AuPt2La2 (101) in P4/mbm, 12.1 Å thick | vdW-DF-cx (remark: doubtful: it includes the strain energy of another functional's geometry) | surface energy: 1.46 J/m2
Mg2BN2Br, (010) film, about 10 Å thick | HSE06 hybrid DFT | electron affinity: 2.50 eV
Cu10NiCo3 in C2 | DFT (PBEsol) | density of states within about 0.4 eV of the Fermi level: 0.883 states/eV per atom | spin polarisation near the Fermi level: -57.52 % | largest spin moment on one atom: 1.472 μB | energy of mixing from Co2Cu5 and Ni2Cu5 in the Immm structure: 7.189 meV/atom
Co6Fe5Ge in Immm | DFT (PBEsol) | magnetic moment: 1.92 μB/atom
Co2VSi3 in R3m, Ni_Co (next to 7 Si and 1 V), on 1 of 8 sublattice sites | MS1 (remark: doubtful: it includes the strain energy of another functional's geometry) | substitution energy: -0.17 eV
Ga2Pd2ScLa, slab model of the (10-10) surface, thickness t ≈ 12 Å | optPBE-vdW | work function: 4.50 eV
ordered Sc0.5Al0.5N in P4mm, neutral Vac_Al (site 1 of 3), supercell of 48 atoms | BEEF-vdW (remark: doubtful: the moment doesn't fit the electron count, so bands are partly filled on this k-mesh) | net spin moment of the cell: 1.122 μB | largest spin moment on one atom: 0.123 μB
Heusler Co2MnSi in Fm-3m, Ca_Mn, on 1 of 8 sublattice sites | PBEsol+DMFT | largest lasting moment of a d shell in the paramagnet: 3.365 μB | largest instantaneous moment of a d shell: 3.557 μB
Al2Nb3C in P4132, Co_Nb, on 1 of 12 sublattice sites | r2SCAN meta-GGA | lattice constant a: 7.043 Å | mean distance from the doped site to its 2 nearest neighbours: 2.027 Å | change in volume per atom: -2.210 %
Zn3CdSe2Te2 (11-20) in P3m1, 6.3 Å thick | DFT-LDA | electron affinity: 3.87 eV
Bi3Sb3S2Te7 in P1, 2D form, 1L | DFT-LDA (remark: doubtful) | ionization potential: 5.37 eV
MgSiO3 perovskite, Mo_Mg, on 1 of 8 sublattice sites | HSE06 hybrid DFT | calculated widest gap near the Fermi level: 3.650 eV | calculated gap between filled and empty levels: 3.650 eV | net spin moment of the cell: 2 μB | largest spin moment on one atom: 1.311 μB [experiment: undoped MgSiO3 (enstatite, Pbca): band gap = 8.8 eV (300 K, normal-incidence specular reflectance)]
ZrS2Br2 in C2/m, 2D form, 1L | rVV10 | electron affinity: 4.70 eV
Ca2GaGeAs in P21/m | HSE06 hybrid DFT | calculated smallest direct gap: 0.982 eV
Ru3Nb2Ti (110) in P4/mmm, 4.3 Å thick | HSE06 hybrid DFT | density of states within about 0.2 eV of the Fermi level: 0.634 states/eV per atom
beta-ZrSi, Zn_Si, on 1 of 12 sublattice sites | mBEEF | density of states within about 0.4 eV of the Fermi level: 0.341 states/eV per atom